DFT results

Crystal & Symmetry & System & Theory & Result & measured \\
\hline
Ba3Sr2Co2N4 & P21/c & - & HSE06 hybrid DFT & theoretical band gap 0.90 eV & - \\
CaY4Ni2Bi & I4/mcm & - & r2SCAN meta-GGA & spin polarisation of the current, negative for the minority spin 0.00 %; lowest plasma frequency of any direction 1.87 eV; highest plasma frequency of any direction 2.01 eV; resistivity times mean free path 31.7 10⁻¹⁶ Ω m²; resistivity times mean free path, along the best axis 31.3 10⁻¹⁶ Ω m²; resistivity times mean free path, along the worst axis 32.6 10⁻¹⁶ Ω m² & - \\
rhodium(III) oxide(II) & - & - & DD-RSH-CAM with spin-orbit coupling & theoretical excess of the least direct gap over the band gap by DD-RSH-CAM 0.00 eV & - \\
AlHf6N4 & R-3m & - & DFT (PBEsol) & bulk modulus 200 GPa & - \\
TlSn2Br5 & P21/c & (001) slab & r²SCAN+rVV10 & surface energy 0.27 J/m² & - \\
Zr2TiCu3 & P63/mmc & - & r2SCAN meta-GGA & density 7.29 g/cm³; energy above competing phases 48 meV/atom; states at Fermi level 0.57 per eV per atom & - \\
Er15Ga2Si14 & Imm2 & - & r²SCAN+rVV10 & volume 20.6 Å³ per atom & - \\
Tl5IBr8 & I-4 & - & r²SCAN+rVV10 & shear modulus 5 GPa; Young's modulus 14 GPa & - \\
cerium(III) vanadium(III) oxide & P21/m & - & r²SCAN+U & density 6.61 g/cm³; energy above competing phases -48 meV/atom; states at Fermi level 0.72 per eV per atom & CeVO3 (perovskite, Pnma): density 6.69 g/cm³ (from unit-cell volume) \\
Zn3Sb2Se6 & I-43m & - & r2SCAN meta-GGA & shear modulus 14 GPa; Young's modulus 35 GPa & - \\
ThReCo & Imma & - & r2SCAN meta-GGA & bulk modulus 148 GPa & - \\
CaLaZnNbN4 & I-4 & - & r²SCAN with independent particles and HSE06's gap, at 589 nm & birefringence at 589 nm, if that lies below the direct gap 0.229; refractive index at 589 nm, if that lies below the direct gap 2.72 & - \\